First-principles data

interstitial H in amorphous InGaZnO4 (cooled at 270 K/ps), mean over samples / r2SCAN + transition-state theory (remark: a learned potential made the glass; the activation energy is too high, to judge by measurements) / base-10 logarithm of the defect diffusivity in cm²/s at 100 °C in the +1 charge state: -18.3